Simulation summary

Task: estimate the PET-MAD (a learned potential) result for silicon diffusion via Si¹⁺-Ge-O (Ge on an interface Si¹⁺ site) at the SiO2/Si(111) interface (model A, entry 16, Si-Si bond length 2.30 Å, Si-O-Si bond angle 135°).
Answer: formation energy relative to the atom in crystalline Si 0.522 eV and energy change in the hop 0.449 eV

Q: What does PET-MAD (a learned potential) give for Si hopping along CH2(for O)-Si⁴⁺-CH2(for O) at a Si(001)/SiO2 interface, model A (around 6: Si-O-Si 131° and 137°)?
A: The formation energy relative to the atom in crystalline Si is 4.95 eV and the energy change in the hop is -2.03 eV.

Q: What does PET-MAD (a learned potential) give for As hopping along CH2(for O)-Si⁴⁺-NH(for O) at a Si(111)/SiO2 interface, model D (around 27: Si-O-Si 148° and 131°)?
A: The formation energy relative to the atom in crystalline Si is 4.00 eV and the energy change in the hop is 1.03 eV.

Task: estimate the PET-MAD (a learned potential) result for Ge hopping along Si²⁺-O-Ge(for Si³⁺) at a Si(001)/SiO2 interface, model A (across 20: Si-O-Si 147°).
Answer: formation energy relative to the atom in crystalline Si 3.30 eV and energy change in the hop -0.959 eV